Simulation summary

* amorphous multicomponent oxide with In, Ga and Zn cations in a mole ratio of 1:3:6, O atom (neighbours Ga at 1.85 Å (which has 5 O), Zn at 1.93 Å (4 O), Ga at 1.96 Å (5 O)), defect-free, quenched sample 5, 1 eV broadening, energy scale calibrated to ZnO's measured peak: r2SCAN with half a core hole (remark: not checked against measurements; a learned potential made the glass) X-ray absorption cross-section σ at O K-edge peak 1 of 3 0.94 Mb, O K-edge absorption cross section at the 2nd of 3 peaks 1.06 Mb, σ_peak (O K-edge XAS, peak 3 of 3) 0.46 Mb
* indium gallium oxide (amorphous, 1 In per 5 Ga), O atom (neighbours Ga at 1.83 Å (which has 4 O), Ga at 1.90 Å (5 O), In at 2.11 Å (6 O)), defect-free, quenched sample 5, 1 eV broadening, energy scale calibrated to ZnO's measured peak: r2SCAN with a full core hole (remark: not checked against measurements; a learned potential made the glass) X-ray absorption cross-section σ at O K-edge peak 1 of 4 0.98 Mb, O K-edge absorption cross section at the 2nd of 4 peaks 0.87 Mb, σ_peak (O K-edge XAS, peak 3 of 4) 0.89 Mb, peak absorption cross section σ_peak at the oxygen K edge (4th peak out of 4) 0.49 Mb